Simulation summary

Compound & Case & Functional & Remark & Result \\
\hline
a-SiO2 with a surface OH coverage of 4.1 per nm² & inhibitor layer of butylamine (bound by BuNH2 + OH* → C4H10N* + H2O), 1.45 nm² supercell & rev-vdW-DF2//r2SCAN+rVV10 & r2SCAN+rVV10 missed its lab check on layers' densities and losses; one patch of a glass that a learned potential made; the full layer is unfavourable at 200 °C and 100 Pa; the slab has a lower form; this layer may not form & differential adsorption reaction energy per molecule, 2.8 → 3.4 molecules/nm² (negative = exothermic) 0.30 eV; differential adsorption reaction energy per molecule, 3.4 → 4.1 molecules/nm² (negative = exothermic) 0.96 eV \\
bare Mo(110) slab & inhibitor layer of butyltrihydroxysilane (bound by Si(nBu)(OH)3 → SiC4H11O3* + ½ H2), 1.54 nm² supercell & RPBE//r2SCAN+rVV10 & r2SCAN+rVV10 missed its lab check on layers' densities and losses & differential adsorption reaction energy per molecule, 0 → 0.7 molecules/nm² (negative = exothermic) -0.76 eV; differential adsorption reaction energy per molecule, 0.7 → 1.3 molecules/nm² (negative = exothermic) -0.72 eV; differential adsorption reaction energy per molecule, 1.3 → 2 molecules/nm² (negative = exothermic) -0.79 eV; differential adsorption reaction energy per molecule, 2 → 2.6 molecules/nm² (negative = exothermic) -0.97 eV; differential adsorption reaction energy per molecule, 2.6 → 3.3 molecules/nm² (negative = exothermic) -0.73 eV; differential adsorption reaction energy per molecule, 3.3 → 3.9 molecules/nm² (negative = exothermic) -0.88 eV \\
bare Ru(0001) slab & inhibitor layer of (diethylamino)trimethylsilane (bound by SiMe3(NEt2) → SiC7H18N* + ½ H2), 1.57 nm² supercell & rev-vdW-DF2//r2SCAN+rVV10 & r2SCAN+rVV10 missed its lab check on layers' densities and losses; its electronic state is in doubt & differential adsorption reaction energy per molecule, 1.9 → 2.5 molecules/nm² (negative = exothermic) 0.42 eV \\
bare W(110) slab & inhibitor layer of butyltrihydroxysilane (bound by Si(nBu)(OH)3 → SiC4H11O3* + ½ H2), 1.48 nm² supercell & rev-vdW-DF2//r2SCAN+rVV10 & r2SCAN+rVV10 missed its lab check on layers' densities and losses; its electronic state is in doubt & differential adsorption reaction energy per molecule, 4 → 4.7 molecules/nm² (negative = exothermic) -2.51 eV; differential adsorption reaction energy per molecule, 4.7 → 5.4 molecules/nm² (negative = exothermic) -1.31 eV; differential adsorption reaction energy per molecule, 5.4 → 6.1 molecules/nm² (negative = exothermic) 1.42 eV \\